Calculated properties

formula; symmetry; case; theory; result
(100) Ni2CeSi2 surface; I4/mmm, No. 139; 8.0 Å film; DFT (PBEsol); "mean nearest-neighbour distance 2.383 Å; slab thickness between the outermost nuclei 6.171 Å; separation of the closest pair of atoms 2.233 Å"
(010) AuSrSbTe3 surface; P2_1/m, No. 11; 8.8 Å film; hybrid DFT (HSE06); "mean nearest-neighbour distance 2.826 Å; slab thickness between the outermost nuclei 7.879 Å; separation of the closest pair of atoms 2.634 Å"
(010) Sn2HfGeO8 surface; Cmmm, No. 65; 10.0 Å film; hybrid DFT (HSE06); "mean nearest-neighbour distance 1.927 Å; slab thickness between the outermost nuclei 9.300 Å; separation of the closest pair of atoms 1.799 Å"
Hf2PtAu; P21/m; (100) surface, 10.2 Å film; DFT (r2SCAN); "mean nearest-neighbour distance 2.775 Å; slab thickness between the outermost nuclei 7.935 Å; separation of the closest pair of atoms 2.765 Å"
(100) Ga3In2As2Sb3 surface; Imm2, No. 44; 8.6 Å film; DFT (r2SCAN); "mean nearest-neighbour distance 2.597 Å; slab thickness between the outermost nuclei 7.369 Å; separation of the closest pair of atoms 2.424 Å"
Ba2NiP; R3m; (11-20) surface, 6.1 Å film; DFT (PBEsol); "mean nearest-neighbour distance 2.625 Å; slab thickness between the outermost nuclei 4.534 Å; separation of the closest pair of atoms 2.207 Å"
ZrTiTe3; P21/m; (010) surface, 3.8 Å film; DFT (r2SCAN); "mean nearest-neighbour distance 2.699 Å; slab thickness between the outermost nuclei 3.292 Å; separation of the closest pair of atoms 2.627 Å"
(010) AuInAs2 surface; C2/m, No. 12; 7.4 Å film; DFT (r2SCAN); "mean nearest-neighbour distance 2.567 Å; slab thickness between the outermost nuclei 5.940 Å; separation of the closest pair of atoms 2.456 Å"
CaAgGa4; C2/m; (110) surface, 15.3 Å film; DFT (r2SCAN); "mean nearest-neighbour distance 2.647 Å; slab thickness between the outermost nuclei 13.75 Å; separation of the closest pair of atoms 2.500 Å"
(10-10) In8Co surface; P-62m, No. 189; 20.2 Å film; DFT (r2SCAN); "mean nearest-neighbour distance 2.803 Å; slab thickness between the outermost nuclei 18.11 Å; separation of the closest pair of atoms 2.712 Å"
(110) AlNi2V surface; P4/mmm, No. 123; 5.6 Å film; DFT (PBEsol); "mean nearest-neighbour distance 2.415 Å; slab thickness between the outermost nuclei 4.220 Å; separation of the closest pair of atoms 2.365 Å"
(110) Au3Pd2La3 surface; Cmcm, No. 63; 7.7 Å film; DFT (r2SCAN); "mean nearest-neighbour distance 2.783 Å; slab thickness between the outermost nuclei 6.508 Å; separation of the closest pair of atoms 2.593 Å"
(100) ZrHf2N surface; Pnna, No. 52; 11.1 Å film; DFT (r2SCAN); "mean nearest-neighbour distance 2.185 Å; slab thickness between the outermost nuclei 9.912 Å; separation of the closest pair of atoms 2.042 Å"
BaAu2Sn; R-3m; (11-20) surface, 11.9 Å film; DFT (r2SCAN); "mean nearest-neighbour distance 2.961 Å; slab thickness between the outermost nuclei 9.671 Å; separation of the closest pair of atoms 2.803 Å"
(100) NiIr2Fe surface; I-4m2, No. 119; 7.3 Å film; DFT (PBEsol); "mean nearest-neighbour distance 2.511 Å; slab thickness between the outermost nuclei 5.471 Å; separation of the closest pair of atoms 2.487 Å"
(10-10) AuYSi surface; P-62m, No. 189; 12.0 Å film; DFT (r2SCAN); "mean nearest-neighbour distance 2.700 Å; slab thickness between the outermost nuclei 10.96 Å; separation of the closest pair of atoms 2.577 Å"
(10-10) Ag2Pt3 surface; P-3m1, No. 164; 9.5 Å film; DFT (r2SCAN); "mean nearest-neighbour distance 2.699 Å; slab thickness between the outermost nuclei 8.621 Å; separation of the closest pair of atoms 2.601 Å"
KO3I; P21/m; (010) surface, 9.6 Å film; DFT (PBEsol); "mean nearest-neighbour distance 1.988 Å; slab thickness between the outermost nuclei 8.563 Å; separation of the closest pair of atoms 1.795 Å"
(100) AgRhMg6 surface; I4/mmm, No. 139; 6.8 Å film; DFT (r2SCAN); "mean nearest-neighbour distance 2.773 Å; slab thickness between the outermost nuclei 4.897 Å; separation of the closest pair of atoms 2.590 Å"
(100) AlNiW surface; Cmmm, No. 65; 8.1 Å film; DFT (r2SCAN); "mean nearest-neighbour distance 2.457 Å; slab thickness between the outermost nuclei 6.210 Å; separation of the closest pair of atoms 2.364 Å"
BiHgAs; -; film with its surfaces parallel to the (11-20) planes, about 8 Å thick, with Cd for the outermost Hg; DFT (PBEsol); "mean nearest-neighbour distance 2.759 Å; thickness t measured between outermost atomic centres 6.600 Å; substituent–host nearest-neighbor distance in the film 3.062 Å"
(11-20) NiIrSi4 surface; R-3m, No. 166; 3.9 Å film; DFT (r2SCAN); "mean nearest-neighbour distance 2.290 Å; slab thickness between the outermost nuclei 2.075 Å; separation of the closest pair of atoms 2.247 Å"
Ag2CuSnSe4; I-42m; (100) surface, 5.7 Å film; DFT (r2SCAN); "mean nearest-neighbour distance 2.497 Å; slab thickness between the outermost nuclei 5.500 Å; separation of the closest pair of atoms 2.380 Å"
(100) Os2CeSi2 surface; I4/mmm, No. 139; 4.2 Å film; DFT (r2SCAN); "mean nearest-neighbour distance 2.457 Å; slab thickness between the outermost nuclei 2.897 Å; separation of the closest pair of atoms 2.429 Å"
(001) GaIrY surface; Pnma, No. 62; 15.4 Å film; DFT (r2SCAN); "mean nearest-neighbour distance 2.644 Å; slab thickness between the outermost nuclei 14.25 Å; separation of the closest pair of atoms 2.528 Å"
NbRh; P21/m; (010) surface, 11.4 Å film; DFT (r2SCAN); "mean nearest-neighbour distance 2.613 Å; slab thickness between the outermost nuclei 9.104 Å; separation of the closest pair of atoms 2.599 Å"
(10-11) SrO surface; P6_3/mmc, No. 194; 11.9 Å film; hybrid DFT (HSE06); "mean nearest-neighbour distance 2.385 Å; slab thickness between the outermost nuclei 10.61 Å; separation of the closest pair of atoms 2.278 Å"
(010) Ir2YB2 surface; Fddd, No. 70; 4.6 Å film; DFT (r2SCAN); "mean nearest-neighbour distance 2.136 Å; slab thickness between the outermost nuclei 3.357 Å; separation of the closest pair of atoms 1.953 Å"
(100) Cr4Mo surface; I4/m, No. 87; 9.7 Å film; DFT (r2SCAN); "mean nearest-neighbour distance 2.402 Å; slab thickness between the outermost nuclei 8.565 Å"
(10-10) AlZn2Pd6La3 surface; P-3m1, No. 164; 4.9 Å film; DFT (r2SCAN); "mean nearest-neighbour distance 2.597 Å; slab thickness between the outermost nuclei 3.187 Å; separation of the closest pair of atoms 2.467 Å"
(11-20) HgCdSeTe surface; R3m, No. 160; 6.7 Å film; DFT (r2SCAN); "mean nearest-neighbour distance 2.665 Å; slab thickness between the outermost nuclei 5.026 Å; separation of the closest pair of atoms 2.597 Å"
(110) CoRuZrSc surface; F-43m, No. 216; 4.5 Å film; DFT (r2SCAN); "mean nearest-neighbour distance 2.551 Å; slab thickness between the outermost nuclei 2.477 Å; separation of the closest pair of atoms 2.524 Å"